{"compound": "InGaSb₂", "space_group": "P3m1", "method": "PET-OMat-S (machine-learned potential)", "shear modulus (VRH average) [GPa]": 20.87, "VRH Young's modulus [GPa]": 53.10, "elastic stiffness constant C11 [GPa]": 68.27, "elastic stiffness constant C12 [GPa]": 27.68, "elastic stiffness constant C13 [GPa]": 19.12, "elastic stiffness constant C33 [GPa]": 80.81}